DFT-PBEsol run on Sn2SSe, sheet finished: lowest zone-center optical phonon frequency (negative if imaginary) = 46.43 cm⁻¹